Simulation summary

Compound, Symmetry, System, observed, Functional, Remark, Result
calcium subnitride(11-20) surface, R-3m, film 8.9 angstroms in thickness, -, PET-OMAD-S (machine-learned potential), -, surface energy 0.69 J/m²
beta-GaS, P63/mmc, "sheet, 2 layers", -, PET-OMat-S+D3(BJ) (machine-learned potential), -, cleavage energy 0.30 J/m²
chromium(III) tantalate, Cmmm, -, -, PBEsol, -, volume 10.7 Å³ per atom
zinc telluride(110) surface, -, film 17.3 angstroms in thickness, bulk ZnTe (F-43m): band gap 2.26 eV (bulk), PBE0@PBE, -, calculated band gap 3.20 eV
Mg1 O4 Zn3, P3m1, "Zn-site Ga (Ga_Zn) (site 5 of 6), 1 in every 18 substituted", -, PET-OMat-S (machine-learned potential), -, substitution energy -0.21 eV
Al4 Co2 Cu1 Ni1 Ru4, C2/m, -, -, LDA, doubtful: it includes the strain energy of another functional's geometry, formation energy -0.27 eV per atom
Co1 Mo1 Ti1, Ima2, "Co-site Pt (Pt_Co), 1 in every 8 substituted", -, PBE, -, density of states within about 0.4 eV of the Fermi level 1.062 states/eV per atom
Nb1 O8 Sc2 Ta1, C2, -, -, PBE, -, bulk modulus 150 GPa
Ag1 Ga1 S1 Se1, I2_12_12_1, -, -, MACE-MPA-0 (machine-learned potential), -, highest zone-centre vibration of the computed cell 305.5 cm⁻¹; energy of mixing from AgGaS2 and AgGaSe2 in the I-42d structure 7.844 meV/atom
GaAl2As2Sb, P3m1, "neutral Ga-on-Al antisite (next to 1 As and 3 Sb), 24-atom cell", -, PBE0, -, calculated widest gap near the Fermi level 1.459 eV; calculated gap between filled and empty levels 1.459 eV
rock-salt LaTe, Fm-3m, "(001) surface, 6.4 Å film", -, SevenNet-0 (machine-learned potential), -, surface energy 0.21 J/m²
Al3 As3 Ga1 P1(010) surface, Cm, film 8.0 angstroms in thickness, -, r2SCAN, -, calculated band gap 1.50 eV